DFT results

| crystal | symmetry | method | result | expt. |
|---|---|---|---|---|
| Ba₂Ge₃Pd | Fmmm | PBEsol | density 6.31 g/cm³; energy above competing phases -6 meV/atom; states at Fermi level 0.56 per eV per atom | - |
| PTbTi | P4/nmm | r2SCAN | density 6.92 g/cm³; energy above competing phases 15 meV/atom; states at Fermi level 0.55 per eV per atom | - |
| Ru₂UZn | P4/mmm | r2SCAN | density 13.36 g/cm³; energy above competing phases -97 meV/atom; cohesive energy 5.26 eV/atom; states at Fermi level 0.49 per eV per atom | - |
| orthorhombic BaSi₂ | - | r2SCAN | density 3.63 g/cm³; energy above competing phases -30 meV/atom; cohesive energy 4.25 eV/atom | density 3.54 g/cm³ (orthorhombic BaSi2 type) |
| AlTa₃ | Cmcm | r2SCAN+rVV10 | density 13.75 g/cm³; energy above competing phases 39 meV/atom; cohesive energy 7.38 eV/atom; states at Fermi level 0.40 per eV per atom | - |
| CuO₂₄Pb₇Ti₈ | P4mm | r2SCAN | density 7.12 g/cm³; energy above competing phases 18 meV/atom; cohesive energy 5.73 eV/atom | - |
| Al₇La₃Pd₄ | C2/m | r2SCAN+rVV10 | density 6.23 g/cm³; energy above competing phases 49 meV/atom; cohesive energy 4.82 eV/atom; states at Fermi level 0.44 per eV per atom | - |
| CaSnTeO6 | P312 | r2SCAN+rVV10 | density 5.32 g/cm³; energy above competing phases -13 meV/atom; cohesive energy 4.82 eV/atom | - |
| Ag₂F₄Ni | P2₁/c | r2SCAN | density 6.45 g/cm³; energy above competing phases 8 meV/atom; cohesive energy 3.60 eV/atom | - |
| Dy4GeSe3 | I4/mmm | r2SCAN | density 8.28 g/cm³; energy above competing phases -5 meV/atom; states at Fermi level 0.32 per eV per atom | - |
| BiScSe3 | R3m | vdW-DF3-opt2 | density 6.23 g/cm³; energy above competing phases 42 meV/atom | - |
| HfMg₂N₆Ta₃ | P6₃/mcm | r2SCAN | density 11.30 g/cm³; energy above competing phases -19 meV/atom; cohesive energy 6.71 eV/atom; states at Fermi level 0.19 per eV per atom | - |